Formula, Symmetry, Method, Result
tantalum niobium vanadium nitride (Ta2NbVN4), Pmm2, hybrid DFT (HSE06), "near-Fermi-level density of states (DOS, window half-width ≈ 0.4 eV) 0.041 states/eV per atom"
Sr4Ag4Te3SBr4, I4mm, PET-OMAD-S (machine-learned potential), isotropic shear modulus μ (Hill approximation) 10.82 GPa; E_Hill 29.50 GPa; highest Γ-point phonon frequency of the simulation cell 214.8 cm^-1; VRH Poisson's ratio 0.363; polycrystalline longitudinal sound velocity 2.895 km/s; polycrystalline shear wave velocity 1.342 km/s